Task: estimate the r2SCAN result for Ir (Fm-3m) (in tension along [100], other stresses relaxed) (remark: past the first instability in r2SCAN).
Answer: length of the most stretched Ir–Ir bond at 12.5% tensile strain 2.857 Å, length of the most stretched Ir–Ir bond at 15% tensile strain 2.888 Å, length of the most stretched Ir–Ir bond at 17.5% tensile strain 2.918 Å, length of the most stretched Ir–Ir bond at 20% tensile strain 2.950 Å, length of the most stretched Ir–Ir bond at 22.5% tensile strain 2.983 Å and length of the most stretched Ir–Ir bond at 25% tensile strain 3.016 Å